Simulation summary

Within rev-vdW-DF2, the reaction TiCpCl3* → TiCpCl2* + Cl* on Si-terminated C54-TiSi2(111) precovered with 17.6 Ti per nm² (periodic surface cell of 1.36 square nanometres) is found to have a r(Ti···Cl) of the scissile bond in the transition structure of 3.48 Å, an absolute value of the transition-state imaginary frequency, frozen slab of 19 cm-1, a net Bader charge on the adsorbate in the activated complex of -2.11 e and a zero-point energy correction to the forward activation energy of -0.04 eV.